compound  case  functional  result
the intermediate in the aqueous cleavage of the Ge-Ge bond of Ge(GeH3)(OH)2-GeH3 (a cluster model of germanium) by F⁻  3 further explicit waters, etchant at 1 mol/L, direct path with no adduct; at this point: with the bond broken and a new group on the center  B3LYP-D4/C-PCM  Ge–Ge distance to the leaving group 4.206 Å; new-bond length d(Ge–F) 1.794 Å; entering group–reaction centre–leaving group bond angle 128 degrees
second intermediate in the aqueous cleavage of the Ge-Ge bond of Ge(GeH3)F2-GeH3 (a cluster model of germanium) by OH⁻  3 further explicit waters, etchant at 1 mol/L, associative path; at this point: with the bond broken and a new group on the center  B3LYP-D4/C-PCM  Ge–Ge distance to the leaving group 4.372 Å; new-bond length d(Ge–O) 1.790 Å; entering group–reaction centre–leaving group bond angle 46 degrees
second transition state in the aqueous cleavage of the Ge-Ge bond of Ge(GeH3)(OH)2-GeH3 (a cluster model of germanium) by OH⁻  3 further explicit waters, etchant at 1 mol/L, associative path; at this point: Ge-Ge breaks  B3LYP-D4/C-PCM  Ge–Ge distance to the leaving group 3.140 Å; modulus of the imaginary frequency ω_i 81 cm⁻¹
transition state in the aqueous cleavage of the Ge-Ge bond of GeH2(GeH3)-GeH3 (a cluster model of germanium) by HF with acetic acid  3 further explicit waters, etchant at 1 mol/L, its parts already together, direct path with no adduct; at this point: Ge-F forms, Ge-Ge breaks and 2 H transfers  B3LYP-D4/C-PCM  Ge–Ge distance to the leaving group 3.472 Å; modulus of the imaginary frequency ω_i 518 cm⁻¹; r(Ge–F, forming) 1.856 Å; angle between the incoming and leaving groups at the reaction center 165 degrees
the second intermediate in the aqueous cleavage of the Ge-Ge bond of GeH2(GeH3)-GeH3 (a cluster model of germanium) by HF2⁻ with NH4⁺  3 further explicit waters, etchant at 1 mol/L, its parts already together, direct path with no adduct; at this point: with the bond broken and a new group on the center  B3LYP-D4/C-PCM  Ge–Ge distance to the leaving group 5.831 Å
the transition state in the aqueous cleavage of the Ge-Ge bond of GeH2(GeH3)-GeH3 (a cluster model of germanium) by HF with H3O⁺  3 further explicit waters, etchant at 1 mol/L, its parts already together, direct path with no adduct; at this point: Ge-F forms, Ge-Ge breaks and 3 H transfers  B3LYP-D4/C-PCM  Ge–Ge distance to the leaving group 3.302 Å; modulus of the imaginary frequency ω_i 221 cm⁻¹; r(Ge–F, forming) 1.881 Å; angle between the incoming and leaving groups at the reaction center 167 degrees
Ge(GeH₃)F₂-GeH₃(aq)  before any attack on the bond shown by the dash  B3LYP-D4/C-PCM  Ge–Ge distance to the leaving group 2.455 Å
first transition state in the aqueous oxidation of the Ge-Ge bond of GeH(GeH3)(OH)-GeH3 (a cluster model of germanium) by H2O2  3 further explicit waters, etchant at 1 mol/L, multistep oxidation; at this point: Ge-O forms and 2 H transfers  B3LYP-D4/C-PCM  Ge–Ge distance to the leaving group 2.433 Å; modulus of the imaginary frequency ω_i 400 cm⁻¹; r(Ge–O, forming) 2.417 Å; angle between the incoming and leaving groups at the reaction center 84 degrees
the intermediate in the aqueous oxidation of the Ge-Ge bond of GeH2(OH)-GeH3 (a cluster model of germanium) by peracetic acid  3 further explicit waters, etchant at 1 mol/L, multistep oxidation; at this point: adduct  B3LYP-D4/C-PCM  Ge–Ge distance to the leaving group 2.437 Å
the second transition state in the aqueous cleavage of the Ge-Ge bond of GeH2(OH)-GeH3 (a cluster model of germanium) by F⁻  3 further explicit waters, etchant at 1 mol/L, associative path; at this point: Ge-Ge breaks  B3LYP-D4/C-PCM  Ge–Ge distance to the leaving group 3.861 Å; modulus of the imaginary frequency ω_i 58 cm⁻¹
second intermediate in the aqueous cleavage of the Ge-Ge bond of GeH(GeH3)F-GeH3 (a cluster model of germanium) by OH⁻  3 further explicit waters, etchant at 1 mol/L, associative path; at this point: with the bond broken and a new group on the center  B3LYP-D4/C-PCM  Ge–Ge distance to the leaving group 4.191 Å; new-bond length d(Ge–O) 1.797 Å; entering group–reaction centre–leaving group bond angle 50 degrees
the intermediate in the aqueous cleavage of the Ge-Ge bond of Ge(GeH3)F2-GeH3 (a cluster model of germanium) by HF  3 further explicit waters, etchant at 1 mol/L, direct path with no adduct; at this point: with the bond broken and a new group on the center  B3LYP-D4/C-PCM  Ge–Ge distance to the leaving group 4.542 Å
first intermediate in the aqueous cleavage of the Ge-Ge bond of Ge(GeH3)(OH)2-GeH3 (a cluster model of germanium) by OH⁻ with N(CH3)4⁺  3 further explicit waters, etchant at 1 mol/L, its parts already together, associative path; at this point: adduct  B3LYP-D4/C-PCM  Ge–Ge distance to the leaving group 2.451 Å
third transition state in the aqueous cleavage of the Ge-Ge bond of Ge(OH)3-GeH3 (a cluster model of germanium) by HF2⁻  3 further explicit waters, etchant at 1 mol/L, associative path; at this point: H transfer  B3LYP-D4/C-PCM  Ge–Ge distance to the leaving group 4.363 Å; modulus of the imaginary frequency ω_i 1006 cm⁻¹
transition state in the aqueous oxidation of the Ge-Ge bond of GeH(GeH3)(SiH3)-GeH3 (a cluster model of SiGe) by HO2⁻  3 further explicit waters, etchant at 1 mol/L, one-step oxidation; at this point: 2 Ge-O bonds form, Ge-Ge breaks and O-O breaks  B3LYP-D4/C-PCM  Ge–Ge distance to the leaving group 2.596 Å; modulus of the imaginary frequency ω_i 534 cm⁻¹; r(Ge–O, forming) 2.453 Å; angle between the incoming and leaving groups at the reaction center 48 degrees
second intermediate in the aqueous cleavage of the Ge-Ge bond of GeH(OH)2-GeH3 (a cluster model of germanium) by HF  3 further explicit waters, etchant at 1 mol/L, associative path; at this point: with the bond broken and a new group on the center  B3LYP-D4/C-PCM  Ge–Ge distance to the leaving group 4.257 Å; new-bond length d(Ge–F) 1.778 Å; entering group–reaction centre–leaving group bond angle 102 degrees